{"compound": "CoMn", "space_group": "Pm-3m", "method": "PBEsol", "density of states N(E) averaged over approximately EF ± 0.2 eV [states/eV per atom]": 0.909, "mean magnitude of the group velocity on the Fermi surface [10⁵ m/s]": 2.959, "spin polarization around the Fermi energy [%]": 80.34, "maximum local spin moment [μ_B]": 2.733}
{"compound": "SiTe2", "space_group": "P-3m1", "method": "LDA (VWN)", "density of states N(E) averaged over approximately EF ± 0.2 eV [states/eV per atom]": 0.488, "mean magnitude of the group velocity on the Fermi surface [10⁵ m/s]": 5.565}
{"compound": "HfNiSi", "system": "(110) film, about 10 Å thick (on the ordered crystal's own axes), with Pd for the outermost Hf", "method": "PBEsol", "density of states N(E) averaged over approximately EF ± 0.2 eV [states/eV per atom]": 0.719}
{"compound": "dhcp Al", "system": "(0001) slab, 7.1 Å slab", "method": "PBE", "density of states N(E) averaged over approximately EF ± 0.2 eV [states/eV per atom]": 0.386}
{"compound": "PbSiGe2", "space_group": "P3m1", "system": "(11-20) slab, 10.6 Å slab", "method": "LDA", "density of states N(E) averaged over approximately EF ± 0.2 eV [states/eV per atom]": 0.346}
{"compound": "fcc Co", "system": "(111) slab, 10.0 Å slab", "method": "PBEsol", "density of states N(E) averaged over approximately EF ± 0.2 eV [states/eV per atom]": 1.124, "spin polarization around the Fermi energy [%]": -73.49, "maximum local spin moment [μ_B]": 1.728}
{"compound": "NbWO4", "space_group": "Cmmm", "system": "(010) surface, 7.1 Å film", "method": "PBE", "density of states N(E) averaged over approximately EF ± 0.2 eV [states/eV per atom]": 0.476}
{"compound": "Ti3CN2", "space_group": "P-3m1", "method": "PBE", "density of states N(E) averaged over approximately EF ± 0.2 eV [states/eV per atom]": 0.381}
{"compound": "Ni4GeSi", "space_group": "Pmn21", "system": "(010) slab, 15.0 Å slab", "method": "r2SCAN", "density of states N(E) averaged over approximately EF ± 0.2 eV [states/eV per atom]": 0.546}
{"compound": "C16 Zr2Ni", "space_group": "I4/mcm", "system": "(101) surface, 4.1 Å film", "method": "r2SCAN", "density of states N(E) averaged over approximately EF ± 0.2 eV [states/eV per atom]": 1.143}
{"compound": "NiCu2", "space_group": "Immm", "method": "PBEsol", "density of states N(E) averaged over approximately EF ± 0.2 eV [states/eV per atom]": 0.582, "mean magnitude of the group velocity on the Fermi surface [10⁵ m/s]": 4.561}
{"compound": "TaWN2", "space_group": "Imm2", "system": "(100) slab, 8.7 Å slab", "method": "optB88-vdW", "density of states N(E) averaged over approximately EF ± 0.2 eV [states/eV per atom]": 0.342}